DFT results

Task: estimate the rev-vdW-DF2 result for the elementary step MoF5(ads) + Si(ads) → MoF4(ads) + SiF(ads) on the Si-terminated (110) surface of Mo5Si3 (remark: a much lower path may exist).
Answer: breaking Mo-F bond distance at the TS 2.08 Å, F···Si distance in the TS geometry (bond making) 2.16 Å, TS imaginary mode frequency with a frozen slab (absolute value) 210 cm^-1, q_Bader(ads) at the TS -0.75 e and zero-point energy contribution to the forward activation barrier -0.04 eV

Task: estimate the rev-vdW-DF2 result for MoF2* dissociation to MoF* and F* on Mo/Si-terminated t-MoSi2(110).
Answer: breaking Mo-F bond distance at the TS 4.05 Å, TS imaginary mode frequency with a frozen slab (absolute value) 135 cm^-1, q_Bader(ads) at the TS -0.73 e and zero-point energy contribution to the forward activation barrier -0.02 eV